DFT results

Task: estimate the r2SCAN result for Ba₂NiH₅ [P4/nmm].
Answer: calculated band gap E_g 0.5 eV

Task: estimate the HSE06 result for KSrCeSbO₆ [F4̄3m].
Answer: calculated band gap E_g 4.0 eV